- Zn3HgS2Se2 (R3m): r2SCAN E_form -0.7 eV per atom
- Ag4OSe (P4mm): PBEsol E_form 0.0 eV per atom
- Sr2SCl2 (R-3m): r2SCAN+rVV10 E_form -2.7 eV per atom
- Cd5MgS4Te2 (P3m1): vdW-DF3-opt1 E_form -0.7 eV per atom
- HTeY (P63/mmc): r2SCAN E_form -1.3 eV per atom
- Ba2CrO5SSb (I4mm): r2SCAN E_form -2.1 eV per atom
- GeSiSn2 (I-42d): r2SCAN E_form 0.1 eV per atom
- intermetallic TiPdPt (P63/mmc): PBEsol E_form -0.8 eV per atom
- Li12SbAs3 (Pm-3m): PBEsol+D3 E_form -0.7 eV per atom
- intermetallic Sr2AuCu (Fm-3m): vdW-DF-cx E_form -0.3 eV per atom
- BNi4P (P4/mmm): LDA E_form -0.4 eV per atom
- BaPtGe3 (I4mm): r2SCAN E_form -0.7 eV per atom